Formula & Space group & Method & Average electron effective mass [m_e] \\
\hline
InSnCl3 & R-3, no. 148 & r2SCAN+rVV10 & 0.97 \\
ZnNiGaO4 & C2/c, no. 15 & r2SCAN+U & 1.10 \\
C17H12MnNO4 & P-1, no. 2 & r2SCAN+rVV10 & 23.00 \\
K2LaPuO6 & Fm-3m, no. 225 & r2SCAN meta-GGA & 17.00 \\
Y4Te3Se4 & C2/m, no. 12 & r2SCAN+rVV10 & 0.64 \\
Cd6GeO8 & Fm-3m, no. 225 & r2SCAN meta-GGA & 0.20 \\
K5SbO5 & C2, no. 5 & r2SCAN meta-GGA & 0.49 \\
In6S7 (hexaindium heptasulfide) & P2_1/m, no. 11 & r2SCAN meta-GGA & 0.43 \\
RbBiH2F8 & P-1 & r2SCAN+rVV10 & 1.80 \\
Si2H6S & Pbcn, no. 60 & r2SCAN+rVV10 & 1.10 \\
Rb2NaYbBr6 & Fm-3m, no. 225 & r2SCAN+rVV10 & 35.00 \\
Sr2WO5 & Cmcm, no. 63 & r2SCAN meta-GGA & 2.30 \\
Ba2ZnAlF9 & Pnma, no. 62 & r2SCAN meta-GGA & 0.57 \\
C9H14N4O4 & P2_1, no. 4 & r2SCAN+rVV10 & 12.00 \\
RbBaAs3 & C2/m, no. 12 & r2SCAN+rVV10 & 0.91 \\
rock-salt SrTe & Fm-3m & r2SCAN+rVV10 & 0.36 \\
C16H11N2OP & P-1, no. 2 & r2SCAN+rVV10 & 7.50 \\
C2HCsN8 & Pc, no. 7 & r2SCAN+rVV10 & 6.20 \\
AgCrHfS4 & P2/m, no. 10 & r2SCAN meta-GGA & 0.65 \\
YMoF6 & R-3, no. 148 & r2SCAN+U & 5.70 \\
Cu2HgGeSe2S2 & C2 & HSE06 + spin-orbit coupling & 0.11 \\
IrSiS & P2_1/c, no. 14 & r2SCAN meta-GGA & 0.99 \\
MnCl2 & P-3m1 & r2SCAN+U+rVV10 & 1.80 \\
CuMnGaS4 & P4122 & r2SCAN meta-GGA & 2.60 \\